First-principles data

We ran DFT-PBEsol on neutral interstitial O in ordered Mg0.5Zn0.5In2O4 (R3m, No. 160) (28-atom cell, from the pure elements) and found that its defect formation enthalpy ΔH_f is 1.54 eV.
When the (100) face of MgBeSn2As4 (I-4, No. 82) (5.8 Å film) is calculated with DFT-HSE06, the electron affinity is 4.03 eV.